PET-OMat-S (machine-learned potential) predicts that AlB₃N₄ (Amm2, orthorhombic) has a formation enthalpy of -0.99 eV per atom.
r2SCAN gives Al₄Ba (I4/mmm, tetragonal) ((001) plane strained biaxially by +1.5%, remaining dimensions unchanged) a density of electronic states g(E) within roughly 0.2 eV on either side of the Fermi level of 0.269 states/eV per atom, a total energy per atom referenced to zero strain of 3.710 meV per atom and a half-trace of the in-plane stress tensor (compression negative) of 1.665 GPa.